First-principles data

According to r2SCAN, MoNb<sub>7</sub> (P4/mmm, tetragonal) (+1.5% (110) biaxial strain, out-of-plane dimension fixed) has an average nearest-neighbour interatomic distance of 2.837 Å, a shortest Nb–neighbor distance in the first coordination shell of 2.807 Å and a longest Nb bond length in the first coordination shell of 3.403 Å.